Computed values

## BiSbO₂Se (Cmmm), biaxial ε∥ = -0.75%, (001) plane
HSE06 results
calculated smallest direct gap: 1.678 eV